Calculated properties

Sr₂Rh₁₂P₇ [P-3, trigonal] by r2SCAN → CIE L* 77, CIELAB a* 1, b* value 0.00, C* 1
Ti₂V₂In [I4/mmm, tetragonal] by r2SCAN → CIE L* 78, CIELAB a* 1, b* value -1, C* 2
Pd2Pt5Cu [I4/mmm] by r2SCAN → CIE L* 89, CIELAB a* 0.00, b* value 4, C* 4
CaAg₄Ga₂ [R-3m, rhombohedral] by r2SCAN → CIE L* 92, CIELAB a* -2, b* value 10, C* 10
Sn₂TaS₂ [P6₃/mmc, hexagonal] by r2SCAN+rVV10 → CIE L* 82, CIELAB a* 0.00, b* value 1, C* 1
Cu3ZnTe4 [P-43m] by r2SCAN → CIE L* 49, CIELAB a* 48, b* value 8, C* 48
ErOs₂ [P6₃/mmc, hexagonal] by r2SCAN → CIE L* 83, CIELAB a* 1, b* value 5, C* 5
ScIrPtGa [Pmmm, orthorhombic] by r2SCAN → CIE L* 75, CIELAB a* 2, b* value -2, C* 3
RhPt₈ [I4/mmm, tetragonal] by r2SCAN → CIE L* 89, CIELAB a* -1, b* value 4, C* 4
SrCaIr₂Si₂ [P4mm, tetragonal] by r2SCAN → CIE L* 71, CIELAB a* -1, b* value 11, C* 12
LaAu₁₁Zn [C2/m, monoclinic] by r2SCAN → CIE L* 84, CIELAB a* -2, b* value 14, C* 15
SrYGa₃ [Cmcm, orthorhombic] by r2SCAN → CIE L* 76, CIELAB a* -2, b* value 9, C* 9